| Compound | Method | Remark | ΔE_elec of reaction [eV] | Reaction free energy at 200 °C with each gas at 1 bar [eV] | Reaction free energy at 300 °C with each gas at 1 bar [eV] | Reaction free energy at 400 °C with each gas at 1 bar [eV] |
|---|---|---|---|---|---|---|
| the reaction MoCl5(g) + 5 Zn(C2H5)2(g) → Mo(s) + 5 Zn(C2H5)Cl(g) + 5 C2H4(g) + 5/2 H2(g) | rev-vdW-DF2 | this method missed its lab check, putting depositions too far uphill | -0.01 | -4.91 | -5.78 | -6.65 |
| reaction Ru(CH3)Cp(CO)2(g) + 6 HCOOH(g) → Ru(s) + 14 CO(g) + 10 H2(g) | optB88-vdW//rev-vdW-DF2 | this method missed its lab check, putting depositions too far uphill | 15.10 | 1.23 | -1.11 | -3.45 |